Computed values

We ran DFT-PBE on orthorhombic B1 In2 N7 Sc4 in No. 44 (remark: doubtful) and found that its hole mass (harmonic mean over directions) is 0.596 m_e.

We ran DFT-PBE on BiIn2GaSe6 in R3 (+5.4% shear strain between [11-20] and [0001]) (remark: doubtful) and found that its hole mass (harmonic mean over directions) is 0.582 m_e.

We ran DFT-PBEsol on Ba2ZrSnO6 in Fm-3m (remark: doubtful) and found that its hole mass (harmonic mean over directions) is 1.186 m_e.

We ran DFT (r2SCAN) on tetragonal Ba2 O6 Pb1 W1 in No. 87 and found that its hole mass (harmonic mean over directions) is 0.418 m_e.

We ran DFT-PBEsol on C7Si in P3m1 and found that its hole mass (harmonic mean over directions) is 0.610 m_e.

We ran DFT-PBE on monoclinic Cd1 Se1 Te1 Zn1 in No. 6 and found that its hole mass (harmonic mean over directions) is 0.181 m_e.

We ran PBE+SOC on a free-standing 2D crystal of Ge3 Se4 Sn1 (-0.8% in-plane biaxial strain) and found that its hole mass (harmonic mean over directions) is 0.181 m_e.

When tetragonal Hf1 N8 Si5 in No. 82 is calculated with DFT-PBE (remark: doubtful), the hole mass (harmonic mean over directions) is 2.157 m_e.

When AgLi7O4 in Cm (on the lattice of NaLi7O4) is calculated with DFT-PBEsol (remark: doubtful), the hole mass (harmonic mean over directions) is 3.825 m_e.

We ran DFT (LDA) on hexagonal Mo1 S2 Se2 W1 in No. 187 and found that its hole mass (harmonic mean over directions) is 0.784 m_e.

When trigonal Cd1 Hg3 S3 Se3 Zn2 in No. 157 is calculated with DFT (r2SCAN), the hole mass (harmonic mean over directions) is 0.177 m_e.

We ran DFT (LDA) on rhombohedral Al6 Ga1 N7 in No. 160 ((0001) biaxial strain, ε = -1.5%) and found that its hole mass (harmonic mean over directions) is 0.731 m_e.

When rhombohedral In1 O3 Sc1 in No. 161 is calculated with DFT-PBE, the hole mass (harmonic mean over directions) is 1.806 m_e, the shear modulus (Hill average) is 68.12 GPa, the Young's modulus (Hill average) is 179.2 GPa, the elastic constant C11 is 274.7 GPa and the elastic constant C12 is 138.2 GPa.

We ran DFT-PBEsol on orthorhombic As6 Ga8 P1 Sb1 in No. 25 and found that its hole mass (harmonic mean over directions) is 0.062 m_e.

When trigonal Al1 In1 P2 in No. 156 is calculated with DFT (LDA), the hole mass (harmonic mean over directions) is 0.297 m_e, the shear modulus (Hill average) is 39.35 GPa, the Young's modulus (Hill average) is 101.2 GPa, the elastic constant C11 is 134.9 GPa and the elastic constant C12 is 55.37 GPa.

We ran DFT-PBE on a free-standing 2D crystal of Al1 Ga1 In4 Se3 Te3 (+0.75% in-plane biaxial strain) and found that its hole mass (harmonic mean over directions) is 2.409 m_e, its energy relative to the unstrained cell is 0.831 meV/atom and its mean in-plane stress, positive in tension is 0.462 N/m.

We ran DFT-PBEsol on MgZn5O6 in P3m1 and found that its hole mass (harmonic mean over directions) is 0.578 m_e.

We ran DFT-PBEsol on rhombohedral Al4 Ga1 N5 in No. 160 and found that its hole mass (harmonic mean over directions) is 0.682 m_e, its shear modulus (Hill average) is 115.6 GPa, its Young's modulus (Hill average) is 290.4 GPa, its elastic constant C11 is 392.3 GPa and its elastic constant C12 is 119.8 GPa.

When tetragonal Mo1 O6 W1 in No. 123 is calculated with DFT-PBE (remark: doubtful: the gap is so narrow that the bands may be inverted), the hole mass (harmonic mean over directions) is 1.882 m_e.

When tetragonal Br1 Cl2 Cs3 I1 Rb1 in No. 123 is calculated with DFT-PBEsol (remark: doubtful), the hole mass (harmonic mean over directions) is 1.035 m_e.

We ran DFT-PBE on rhombohedral Al1 In3 O6 in No. 146 (remark: doubtful) and found that its hole mass (harmonic mean over directions) is 2.631 m_e.

We ran DFT (r2SCAN) on Zn2As2O7 in C2/m (+2% uniaxial strain along [010], other dimensions held) and found that its hole mass (harmonic mean over directions) is 1.639 m_e, its energy relative to the unstrained cell is 2.394 meV/atom and its uniaxial stress, positive in tension is 3.426 GPa.

When rhombohedral BFO (under 15 GPa) is calculated with LDA+U (remark: doubtful), the hole mass (harmonic mean over directions) is 1.153 m_e.

We ran GLLB-SC on monoclinic Se5 Ta1 V1 in No. 6 ((001) biaxial strain, ε = -1%) and found that its hole mass (harmonic mean over directions) is 1.189 m_e.